With r2SCAN meta-GGA, we obtain for an atomically thin sheet of Mo2SeS3 (remark: doubtful) an electron affinity χ of 3.85 eV.

With DFT-LDA, we obtain for a sheet of ZrSnO4 an electron affinity χ of 5.59 eV.

Calculations on a sheet of SnSeS (+3% biaxial strain in its plane) with DFT (PBEsol) yield an electron affinity χ of 5.55 eV.

Calculations on an atomically thin sheet of TiSSe (lattice parameters set to SnSSe values) with HSE06 hybrid DFT (remark: doubtful) yield an electron affinity χ of 5.02 eV.

Calculations on an atomically thin sheet of MoWTe4 with DFT (PBEsol) yield an electron affinity χ of 3.66 eV.

With DFT (PBEsol), we obtain for an atomically thin sheet of SnTiF8 (strained -2% along both in-plane axes) an electron affinity χ of 6.56 eV.

With RPBE, we obtain for an atomically thin sheet of Bi2Sb2SeTe5 (uniaxial ε = +1.5% along the shortest lattice translation) an electron affinity χ of 4.41 eV.

With DFT (PBEsol), we obtain for an atomically thin sheet of germanium monoxide (GeO) an electron affinity χ of 3.50 eV.

Calculations on an atomically thin sheet of MoW2S5Se (uniaxial ε = +0.5% along the shortest lattice translation) with DFT (PBEsol) (remark: doubtful) yield an electron affinity χ of 4.09 eV.

With r2SCAN meta-GGA, we obtain for a sheet of In2Ga2Se3Te (+3% biaxial strain in its plane) (remark: doubtful) an electron affinity χ of 4.32 eV.

With HSEsol, we obtain for an atomically thin sheet of SnScSbS4 (remark: doubtful) an electron affinity χ of 4.30 eV.

Calculations on an atomically thin sheet of PtPdSe2S2 with optB88-vdW yield an electron affinity χ of 4.26 eV.

Calculations on an atomically thin sheet of MgGeBr5Cl with DFT-LDA yield an electron affinity χ of 5.83 eV.

With HSE06@PBE, we obtain for an atomically thin sheet of Sb2SSeTe (strained +4.5% along both in-plane axes) (remark: doubtful) an electron affinity χ of 4.62 eV.

Calculations on an atomically thin sheet of GaIn3S4 (strained +0.5% along both in-plane axes) with DFT (PBEsol) (remark: doubtful) yield an electron affinity χ of 4.57 eV.

With RPBE, we obtain for a sheet of GeAs2STe3 (on the lattice of GeSb2STe3) (remark: doubtful) an electron affinity χ of 4.91 eV.

With r2SCAN meta-GGA, we obtain for a sheet of HfPtSSe3 (remark: doubtful) an electron affinity χ of 4.93 eV.

Calculations on an atomically thin sheet of ScSbSeTe2 (uniaxial ε = +0.5% along the shortest lattice translation) with HSE06 hybrid DFT (remark: doubtful) yield an electron affinity χ of 4.98 eV.

With revTPSS, we obtain for an atomically thin sheet of TiHfS4 (strained +3% along both in-plane axes) an electron affinity χ of 5.65 eV.

With optB88-vdW, we obtain for an atomically thin sheet of GaAl2InSe6 (strained +2.4% along both in-plane axes) (remark: doubtful) an electron affinity χ of 5.52 eV.

With LAK, we obtain for an atomically thin sheet of antimony(III) telluride (Sb2Te3) an electron affinity χ of 3.81 eV.

With HSE06@PBE, we obtain for an atomically thin sheet of GeSb2Se4 (remark: doubtful) an electron affinity χ of 5.34 eV.

Calculations on an atomically thin sheet of SnMgS2 (+4% uniaxial strain along the shortest lattice vector, other dimensions fixed) with HSE06@PBE (remark: doubtful) yield an electron affinity χ of 4.58 eV.

Calculations on an atomically thin sheet of MoSSe (strained +1% along both in-plane axes) with r2SCAN meta-GGA (remark: doubtful) yield an electron affinity χ of 4.04 eV.

Calculations on an atomically thin sheet of MoSeTe (strained -0.75% along both in-plane axes) with DFT (PBEsol) (remark: doubtful) yield an electron affinity χ of 4.79 eV.

With DFT (PBE), we obtain for a sheet of Pt2SSe3 (on the lattice of Ge2SSe3) (remark: doubtful) an electron affinity χ of 4.17 eV.

With r2SCAN meta-GGA, we obtain for an atomically thin sheet of Bi2STe2 (remark: doubtful) an electron affinity χ of 4.79 eV.

With DFT (PBEsol), we obtain for an atomically thin sheet of CrPSe4 (strained +6% along both in-plane axes) an electron affinity χ of 5.27 eV.

With HSE06@PBE, we obtain for an atomically thin sheet of Al8Te2Se5S an electron affinity χ of 3.56 eV.

With HSE06 hybrid DFT, we obtain for an atomically thin sheet of titanium dibromide (TiBr2) (+2.4% uniaxial strain along the shortest lattice vector, other dimensions fixed) an electron affinity χ of 4.22 eV.

Calculations on a sheet of WMoSe4 with BLYP yield an electron affinity χ of 3.38 eV.

Calculations on an atomically thin sheet of cadmium iodide (CdI2) with r2SCAN meta-GGA yield an electron affinity χ of 3.77 eV.